DFT results

When I bound to the N vacancy in tetragonal TiAlN2 (space group No. 141) (I next to 3 Al, 3 Ti and 10 N) is calculated with PBEsol on rescaled r2SCAN geometries (remark: not checked against measurements; the small cell strains the interstitial, raising its energy; the small cell strains the trapped impurity, raising its energy), the Eb of interstitial I to the vacancy (no ZPE, Eb > 0 for attraction) is 5.58 eV and the trapping energy of interstitial iodine at the vacancy (positive if trapping is favourable, including r2SCAN zero-point energy) is 5.58 eV.
We ran PBEsol on rescaled r2SCAN geometries on I bound to the Ir vacancy in orthorhombic iridium monosilicide (space group No. 62) (I coordination: 6 Si + 4 Ir) (remark: not checked against measurements; the lowest interstitial has a host atom off its site, which may take a high barrier to reach; the small cell strains the interstitial, raising its energy) and found that its Eb of interstitial I to the vacancy (no ZPE, Eb > 0 for attraction) is 2.42 eV and its trapping energy of interstitial iodine at the vacancy (positive if trapping is favourable, including r2SCAN zero-point energy) is 2.43 eV.